With DFT (r2SCAN), we obtain for a neutral N vacancy (V_N) in Zr2GaN [R3m, no. 160] (28-atom supercell) an average outward relaxation of the first-neighbor shell around the defect of 0.044 Å and a maximum host-atom displacement of 0.060 Å. Calculations on a neutral K vacancy (V_K) in Rb2KNiF6 [Fm-3m, no. 225] (40-atom supercell) with DFT (r2SCAN) yield an average outward relaxation of the first-neighbor shell around the defect of 0.084 Å and a maximum host-atom displacement of 0.385 Å. Calculations on a neutral Ge-on-Zr antisite defect (Ge_Zr) in Zr2TiGeO8 [C2/m, no. 12] (36-atom supercell) with hybrid DFT (HSE06) yield an average outward relaxation of the first-neighbor shell around the defect of -0.147 Å and a maximum host-atom displacement of 0.173 Å. Calculations on a neutral Ga vacancy (V_Ga) in Pt6AuGa [P4/mmm, no. 123] (32-atom supercell) with DFT (r2SCAN) yield an average outward relaxation of the first-neighbor shell around the defect of -0.037 Å and a maximum host-atom displacement of 0.088 Å. With DFT (r2SCAN), we obtain for a neutral Sc-on-Cu antisite defect (Sc_Cu) in ScCu4P2 [P4_2/mnm, no. 136] (28-atom supercell) an average outward relaxation of the first-neighbor shell around the defect of 0.092 Å and a maximum host-atom displacement of 0.202 Å. Calculations on a neutral Zn vacancy (V_Zn) in TiPtNiZn [I-4m2, no. 119] (32-atom supercell) with DFT (r2SCAN) yield an average outward relaxation of the first-neighbor shell around the defect of -0.045 Å and a maximum host-atom displacement of 0.133 Å. Calculations on a neutral N vacancy (V_N) (site 2 of 3) in In8N3P2As3 [Pm, no. 6] (32-atom supercell) with DFT (r2SCAN) yield an average outward relaxation of the first-neighbor shell around the defect of 0.093 Å and a maximum host-atom displacement of 0.668 Å. Calculations on a neutral Sr vacancy (V_Sr) in SrCa2PbTe4 [P2/m, no. 10] (32-atom supercell) with DFT (r2SCAN) yield an average outward relaxation of the first-neighbor shell around the defect of 0.018 Å and a maximum host-atom displacement of 0.129 Å. Calculations on a neutral Ti vacancy in TiRhPdCu [Pmmm] (32-atom cell) with DFT (r2SCAN) yield an average outward relaxation of the first-neighbor shell around the defect of -0.015 Å and a maximum host-atom displacement of 0.080 Å. Calculations on a neutral Al vacancy (V_Al) in Pd3Au2Al [C2/m, no. 12] (36-atom supercell) with DFT (r2SCAN) yield an average outward relaxation of the first-neighbor shell around the defect of -0.013 Å and a maximum host-atom displacement of 0.103 Å. Calculations on a neutral Fe-on-S antisite defect (Fe_S) in RbFeS2O8 [P-3, no. 147] (36-atom supercell) with DFT (r2SCAN) (remark: not the ground state) yield an average outward relaxation of the first-neighbor shell around the defect of 0.161 Å and a maximum host-atom displacement of 0.232 Å. Calculations on a neutral Sr vacancy (4-fold site) in Sr5Cu3 [Fmmm] (32-atom cell) with DFT (r2SCAN) yield an average outward relaxation of the first-neighbor shell around the defect of 0.185 Å and a maximum host-atom displacement of 0.253 Å. With DFT-PBEsol, we obtain for a neutral Fe vacancy (V_Fe) in FeCo4Al3 [P4/mmm, no. 123] (32-atom supercell) an average outward relaxation of the first-neighbor shell around the defect of -0.044 Å and a maximum host-atom displacement of 0.081 Å. With DFT-PBEsol, we obtain for a neutral As-on-Li antisite defect (As_Li) in LiCaAs [P4/nmm, no. 129] (24-atom supercell) an average outward relaxation of the first-neighbor shell around the defect of 0.046 Å and a maximum host-atom displacement of 0.274 Å. Calculations on a neutral Mg vacancy (V_Mg) in MgPb2Se3 [P-3m1, no. 164] (48-atom supercell) with DFT (r2SCAN) yield an average outward relaxation of the first-neighbor shell around the defect of 0.120 Å and a maximum host-atom displacement of 0.161 Å. With DFT (r2SCAN), we obtain for a neutral Mo vacancy in TaTiMo2Al12 [I4/mmm] (32-atom cell) an average outward relaxation of the first-neighbor shell around the defect of -0.030 Å and a maximum host-atom displacement of 0.102 Å.